Computed values

According to r²SCAN+rVV10, a shorted capacitor of polar (Pca21) Hf0.5Zr0.5O2 (001) between Ti-ended TiN(111) electrodes (8 cation planes thick, ordered alloy, rock-salt TiN strained to fit the film, abrupt single-domain model, polarization counted from cubic fluorite, with 1/6 O added for each outermost cation at its top interface, polarized toward the top interface) (remark: not checked against measurements; the reference film became distorted at an interface; includes any change in the interface's reconstruction) has a formation energy of the O-rich interface from the stoichiometric one, referenced to O2 at 0 K without correction of -5.56 eV per O added.